According to DFT-HSE06, an isolated sheet of HfSnPtSe6 has an EA of 4.67 eV.

According to DFT-r2SCAN, a (110) film of Hf2MnRh (about 9 Å thick, with Cu for the outermost Mn) has a density of states N(E) averaged over approximately EF ± 0.2 eV of 0.520 states/eV per atom.

According to BEEF-vdW, Se substituting for Al in YAlO3 (Pnma) (1 in 8) (remark: doubtful: it includes the strain energy of another functional's geometry) has an energy of substitution of 10.02 eV.

At the SevenNet-l3i5 (machine-learned potential) level, As at the Se position (AsSe) (site 1 of 3) in monoclinic ordered W0.25Mo0.75Se1.5Te0.5 (Cm, No. 8) (1 in 12) (remark: doubtful: it includes the strain energy of another functional's geometry) shows an energy of substitution of 0.91 eV.